DFT results

compound & system & method & product bond length r(Zr–O) for the newly formed bond [angstrom] \\
\hline
SiO2(101) (α-cristobalite, 4.9 single silanols/nm²) & reaction Ge-O-H* + Zr(NMe2)4 → Ge-O-Zr(NMe2)3* + HNMe2 (next cycle's ligand exchange; following O-H* + GeCl4 → O-GeCl3* + HCl and then O-GeCl3* + H2O → O-GeCl2(OH)* + HCl and then O-GeCl2(OH)* + H2O → O-GeCl(OH)2* + HCl and then O-GeCl(OH)2* + H2O → O-Ge(OH)3* + HCl; the grafted Ge is bonded to one O of the surface), slab area 1.63 nm² per cell & r²SCAN+rVV10 & 2.03 \\